- cubic GaN doped with magnesium to a concentration of 10^15.8 cm⁻³ and annealed at 800 °C after growth at 900 °C, anion share 0.8 and a hydrogen pressure of 10^−1 bar: r2SCAN (remark: hydrogen from H2 or its compound with the anion, whichever gives it the lower chemical potential) Fermi level at 300 K 0.250 eV, acceptor level 0.127 eV